First-principles data

Calculations on ZnHgMg2Cd2S6 (Cm) with r2SCAN meta-GGA yield a formation energy of -1.03 eV atom⁻¹.
With DFT (PBEsol), we obtain for Pb2HgBr4 (C2/m) a formation energy of -0.83 eV atom⁻¹.
With PET-OMat-S (machine-learned potential), we obtain for SnCu2 (P4/nmm) a formation energy of -0.01 eV atom⁻¹.
With DFT-LDA, we obtain for AlTi4GeN2 (P-6m2) a formation energy of -1.44 eV atom⁻¹.
With SevenNet-0 (machine-learned potential), we obtain for IrLi2Sb (F-43m) a formation energy of -0.46 eV atom⁻¹.
With SCAN, we obtain for Al3InP3As (R3m) (remark: doubtful: it includes the strain energy of another functional's geometry) a formation energy of -0.59 eV atom⁻¹.
Calculations on CdCu2SiTe3Se (Cm) with r2SCAN meta-GGA yield a formation energy of -0.28 eV atom⁻¹.
With HSE06 hybrid DFT, we obtain for ZrMo2AlN4 (P3m1) (remark: doubtful: it includes the strain energy of another functional's geometry) a formation energy of -0.58 eV atom⁻¹.